## amorphous SiO2 with 4.1 OH/nm², reaction O-H* + O-POCl2* → (O)2POCl* + HCl (later ligand exchange; following O-H* + POCl3 → O-POCl2* + HCl; the grafted P is bonded to one O of the surface), A = 1.45 nm² per surface cell
transition-state theory on RPBE//r2SCAN+rVV10 results
remark: r2SCAN+rVV10 missed its lab check on barriers; one patch of a glass that a learned potential made
common logarithm of the reaction rate constant over the barrier (s⁻¹) at T = 100 °C: -14.8
common logarithm of the reaction rate constant over the barrier (s⁻¹) at T = 200 °C: -9.2
common logarithm of the reaction rate constant over the barrier (s⁻¹) at T = 300 °C: -5.6
common logarithm of the reaction rate constant over the barrier (s⁻¹) at T = 400 °C: -3.1

## reaction Co(iPr-amd)2(g) + 2 Al(CH3)3(g) → Co(s) + 2 Al(iPr-amd)(CH3)2(g) + 1/2 CH3CH2CH3(g) + 1/2 CH4(g), iPr-amd: N,N'-diisopropylacetamidinate
RPBE//rev-vdW-DF2 results
remark: this method missed its lab check, putting depositions too far uphill
electronic reaction energy ΔEr: -4.64 eV
ΔG at 200 °C with each gas at 1 bar: -4.26 eV
ΔG at 300 °C with each gas at 1 bar: -4.21 eV
ΔG at 400 °C with each gas at 1 bar: -4.15 eV

## bromellite (BeO), pair made of a Be monovacancy and F on the O site, lowest-energy configuration for each charge state
HSEsol results
remark: not checked against measurements
E(-/0) - E_VBM: 1.76 eV
pressure coefficient of ε(0/-1) − EV: 5 meV/GPa
d[EC − ε(0/-1)]/dP: 44 meV/GPa

## InGaZnO4 (R3m) containing 1.4×10²¹ cm⁻³ of Te_Ga defects (11.1% of Ga sites), crystalline, separate Ga and Zn layers, periodic dopants (q = 0, site sym. m), undoped r2SCAN cell, w/o SOC
HSE06 on r2SCAN geometries results
remark: not checked against measurements; another form is close in energy, and other methods may prefer it
mean energy of the minority-spin Te p level in the conduction band (above the valence band edge): 3.80 eV
bottom of the minority-spin Te p level in the conduction band (above the valence band edge): 3.73 eV
top of the minority-spin Te p level in the conduction band (above the valence band edge): 3.84 eV
filling of the minority-spin Te p level in the conduction band: 0.0 %
share on Te of the minority-spin Te p level in the conduction band: 50 %

## fluorine-terminated m-HfO2(-111) with a F surface density of 18.3 nm⁻², ligand transfer F* + SiH4 → H* + SiH3F, which hands H to a top Hf atom (originally bonded to 5 F and 3 O), surface area of 1.31 nm² per cell
r2SCAN+rVV10 results
remark: this method missed its lab check on barriers; the starting site has a lower form; the surface is metastable, as it has a lower form
intrinsic activation energy (relative to the adsorbed reactant): 1.06 eV
energy of the TS referenced to the separated reactants: 0.78 eV
reverse barrier from the adsorbed products: 0.05 eV

## conversion of adsorbed CHCHCHCCH and adsorbed oxygen into adsorbed CHCCHCHC and adsorbed OH on Cu(111)
rev-vdW-DF2 results
C-H separation at the saddle point for the dissociating bond: 1.40 angstrom
TS H···O distance (bond formation): 1.27 angstrom
abs(ν_imag) at the TS, rigid slab: 1598 cm^-1
q_Bader(ads) at the TS: -1.81 e
zero-point energy contribution to the forward activation barrier: -0.14 eV

## GaSb (F-43m), in compression along [110], other stresses relaxed
r2SCAN results
relative volume change at 0.8% compressive strain: -0.5 %
relative volume change at 2% compressive strain: -1.1 %
relative volume change at 4% compressive strain: -2.3 %
relative volume change at 6% compressive strain: -3.5 %
relative volume change at 8% compressive strain: -4.7 %
relative volume change at 10% compressive strain: -5.9 %

## amorphous mixed oxide of indium, gallium and zinc in the atomic proportions 2:1:3, O atom (bonded to 2 In and 2 Zn at 1.97 to 2.29 Å), undefected host, quenched structure no. 4
r2SCAN with semicore states results
remark: such values missed their lab check; a learned potential made the glass
C_Q(¹⁷O): 3.09 MHz

## Mo (Im-3m), Ru-O pair (Ru on Mo's site and interstitial O), 108-site supercell, 1.96 Å apart, sharing no host neighbours, O beside 4 Mo
PBEsol on rescaled r2SCAN geometries results
remark: not checked against measurements; the interaction reaches far, so further shells and periodic images may matter
binding energy (positive for attraction): 0.148 eV

## Ti5Si3 (#193), V_Ti–N complex, most stable of the nonequivalent Ti vacancy sites, N neighboring 5 Ti
r2SCAN results
Bader charge on N: -1.68 e
volume of the N atom's Bader basin: 12.9 Å³

## single S atom inserted into amorphous Ti35Al15N50, in one cell, at the highest saddle of the easiest endless path, with nearby atoms Ti 2.33, Ti 2.41, Ti 2.43, Ti 2.60, N 2.61, N 2.66, Ti 2.96 Å away, without zero-point energy
PBEsol on rescaled r2SCAN geometries results
remark: not checked against measurements; the glass itself settled at a saddle, which makes this unsure; for H in metallic glasses such barriers are mostly above the measured ones; a learned potential made the glass
Ea,perm (per atom, vs. triplet S2 gas): 1.57 eV

## a single Re adatom on monolayer 1T-HfS2
HSE06//r2SCAN+rVV10 results
remark: the same calculation in r2SCAN+rVV10 missed its lab check on barriers
minimum activation energy for surface diffusion by hopping: 0.751 eV

## amorphous In2O3 with one added W atom, in charge state +6, EF = (E_VBM + E_CBM)/2, averaged over the most favourable site per cell
r2SCAN+rVV10 on r2SCAN geometries results
remark: not checked against measurements; a learned potential made the glass
solution energy referenced to bulk W: -7.89 eV
formation energy with μ_W set to the energy of an isolated W atom: -16.24 eV

## fluorinated α-Al2O3 (0001) surface with an F coverage of 15.3 nm⁻², reaction Al* + 3 F* + 3 CH3SH(g) → Al vacancy + Al(SCH3)3(g) + 3 HF(g) at a top Al atom (originally bonded to 3 O and 3 F), surface area of 1.37 nm² per cell
r2SCAN+rVV10 results
remark: this method missed its lab check on which materials etch
overall ΔE per removed atom: 7.12 eV

## elementary step SiH3Cl* → SiH3* + Cl* on NiSi2(111) (Si termination) with CO pre-adsorbed at 7.8 per nm², in-plane cell area 1.15 nm²
rev-vdW-DF2 results
remark: this method missed its lab check on clean surfaces' barriers; the surface itself rearranges; the layer rearranges into a lower form than its reference; an adsorbed state may be short-lived; the layer has a lower arrangement that the search missed; counts from the reactant's rearranged layer; the top may be too high, as its layer is in a higher form than the reactant's; the layer is metastable
transition-state energy relative to the adsorbed reactant: 1.16 eV

## hydroxylated bixbyite Y2O3(111), with 3.1 bridging OH per nm², C atom (in CH3O3S; bonded to 3 H and S) of the adsorbed product of the step OH* + MeSO3H → O3SMe* + H2O, coverage 0.52 per nm²
r2SCAN ΔSCF on r2SCAN+rVV10 geometries results
remark: its lab check passed, but had no case like this; the product may have lower forms
EB(C 1s) (adsorbate-free surface E_vac = 0, calibrated to one experimental line): 290.79 eV